{"formula": "CrSeI", "sg": "F4̄3m, No. 216", "xc": "GGA-PBE", "largest atomic moment [μB]": 2.89, "magnetisation [T]": 0.41, "lead of parallel spins over the best other order [meV per magnetic atom]": 3}
{"formula": "InSb", "sg": "P4/mmm", "observed": "InSb (cubic -43m, F-43m): density 5770 kg/m³; InSb (zincblende, F-43m): cohesive energy 2.8 eV per atom", "xc": "r²SCAN", "density [g/cm³]": 6.74, "cohesive energy [eV/atom]": 2.54, "states at Fermi level [per eV per atom]": 0.42}
{"formula": "Li₄NiFeO₆", "sg": "C2, No. 5", "xc": "r²SCAN+U", "volume [Å³ per atom]": 8.0}
{"formula": "Al₆C₃N₂", "sg": "R3̄m, No. 166", "observed": "density 3.076 g/cm³ (X-ray density, X-ray diffraction)", "xc": "r²SCAN", "density [g/cm³]": 3.15, "cohesive energy [eV/atom]": 5.58}
{"formula": "LiFe₂AsO₆", "sg": "R3, No. 146", "xc": "r²SCAN+U", "density [g/cm³]": 4.99, "energy above competing phases [meV/atom]": 55}
{"formula": "Al₂SnTe₄", "sg": "I4, No. 79", "xc": "r²SCAN+rVV10", "density [g/cm³]": 5.06, "energy above competing phases [meV/atom]": 35, "cohesive energy [eV/atom]": 3.42}
{"formula": "YCrFeSi2", "sg": "P4/nmm", "xc": "r²SCAN", "density [g/cm³]": 5.15, "cohesive energy [eV/atom]": 4.87, "states at Fermi level [per eV per atom]": 0.32}
{"formula": "KCu₄Br₅", "sg": "I4̄, No. 82", "xc": "HSE", "calculated band gap [eV]": 2.49}
{"formula": "ordered Hf₀.₅Zr₀.₅O₂", "sg": "P4̄m2, No. 115", "xc": "HSE", "calculated band gap [eV]": 5.96}
{"formula": "FrLiMg₂Bi₂", "sg": "P3̄m1, No. 164", "xc": "r²SCAN", "volume [Å³ per atom]": 33.3}
{"formula": "Th2Bi", "sg": "P4/nmm", "xc": "r²SCAN", "formation energy [eV per atom]": -0.42}
{"formula": "K₂LaNpO₆", "sg": "I4/m, No. 87", "xc": "HSE", "magnetic moment [μB per atom]": 0.00}